amorphous Ga-Zn mixed oxide with a molar Ga-to-Zn ratio of 1:1, H atom (neighbours Zn at 1.60 Å (which has 3 O), Zn at 1.67 Å (3 O); nearest O at 2.65 and 2.68 Å) at interstitial H (charge -1; as H on metal; nearest metals Zn at 1.6 Å, Zn at 1.7 Å, Ga at 2.8 Å, Ga at 3.3 Å and Zn at 3.4 Å) by HSE06 on r2SCAN geometries (remark: such values missed their lab check, which had only other elements; a learned potential made the glass; usually not the lowest form at this charge; includes a lasting rearrangement of the glass) => quadrupole coupling C_Q of ²H 0.061 MHz, field-gradient asymmetry η 0.62